{"formula": "HfGeSn2O8", "sg": "Immm", "xc": "r2SCAN", "energy of mixing ΔE_mix (reference states: HfSnO4 and GeSnO4, both in space group Cmmm) [meV/atom]": 28.57}